hydrogen-terminated silicon (110) with one Si-H bond per top-layer atom, etch step (*Si)(*SiH)2SiH + MeOH(g) → (*Si)(*SiH)2Si(OCH3) + H2(g) (MeOH replacing H), in-plane cell area of 1.25 nm² by HSE06-D3(BJ)//r2SCAN+rVV10 (remark: its k-points omit Γ, so the gap may be too wide) => slab LUMO energy vs. vacuum after reaction, with any gas-phase product removed -2.78 eV
α-cristobalite SiO2(101) surface with 4.9 single silanols/nm², etch step (*O)3Si(SH) + HF(g) + H2O(g) → (*O)3SiF + H2O(g) + H2S(g) (HF replacing SH, with H2O as the proton's relay), in-plane cell area of 1.63 nm² by HSE06-D3(BJ)//r2SCAN+rVV10 => slab LUMO energy vs. vacuum after reaction, with any gas-phase product removed -1.34 eV